Calculated properties

| compound | symmetry | case | method | result |
|---|---|---|---|---|
| Cd2SiS4 | I-42m, No. 121 | +3% axial strain in the [100] direction | r2SCANh | computed bandgap 3.1 eV |
| V2Sn | I4/mmm, No. 139 | - | r2SCAN | electrical resistivity at 300 K 26 μΩ-cm |